We ran GGA-PBEsol on Cr2GaC MAX phase (P63/mmc) (remark: the magnetic order is undecided) and found that its magnetic moment is 0.00 μB/atom.

We ran r²SCAN on orthorhombic Mo16FeNi31 (Fmm2) and found that its volume is 12.1 Å³/atom.

When Ca3Ga3N5 (P-1) is calculated with DFT-LDA, the density is 4.59 g/cm³ and the energy above competing phases is 45 meV/atom.

We ran r²SCAN on cubic Mg3Bi2 (Ia-3) and found that its magnetic moment is 0.00 μB/atom.

When monoclinic Rb2CaWO2(PO4)2 (C2) is calculated with r²SCAN, the volume is 15.8 Å³/atom.

When monoclinic BaSn3S4 (P2_1/m) is calculated with HSE06+D3, the formation energy is -1.00 eV/atom.

We ran the study of a defect in HSE06 (with r2SCAN's lattice and size correction) on F in an interstitial position (F(i)) in alpha-PbO2-type TiO2 and found that its defect's donor level by HSE06, below the conduction-band bottom is 1.81 eV, its defect's acceptor level by HSE06, above the valence-band top is 2.40 eV and its defect's deepest level by HSE06, from the nearer band edge is 1.81 eV.

We ran HSE06 (on a learned potential's structures, which DFT didn't relax again where its forces were small, with any size correction from that potential's own relaxations, and in HSE06's lattice) on tetragonal Ba2MgSi2O7 (P-42_1m) and found that its migration barrier for interstitial Cu along the easiest path, by HSE06 is 0.379 eV.